Calculated properties

Ge in place of Ga at the interface of Pd(001) on GaN(0001) (1.42×10¹⁴ per cm²) was studied in r2SCAN (remark: the reference site may not be converged; a lone dopant may differ; an idealized interface; this method failed its lab check on Si and Ge), where its segregation energy (from the interior of GaN) equals -1.60 eV.
Within r2SCAN, C in place of As at the interface of ErAs(001) on GaAs(001), ending in As (1.56×10¹⁴ per cm²) (remark: an idealized interface; this method failed its lab check on Si and Ge) is found to have a segregation energy (from the interior of GaAs) of -0.26 eV, a segregation energy (from the interior of ErAs) of -1.04 eV and a partition energy (inside ErAs less inside GaAs) of 0.79 eV.